First-principles data

1. Al(CH3CH(CH2)CH3)2 adsorbed on Al/Rh-terminated RhAl(110): rev-vdW-DF2 shortest bond from adsorbate Al to surface Rh 2.45 Å, Al-C bond length within the adsorbate 2.00 Å, C-C bond length within the adsorbate 1.53 Å, C-H bond length within the adsorbate 1.15 Å